First-principles data

InGaNAs (Cm) by PET-OMat-S (machine-learned potential) → volume 19.5 Å³/atom
RhIn<sub>3</sub> (P4<sub>2</sub>/mnm), under an applied pressure of 4 GPa by r²SCAN → volume 21.3 Å³/atom